Computed values

When NbVMn₄ intermetallic (P1, #1) is calculated with r²SCAN, the volume is 14 Å³ per atom.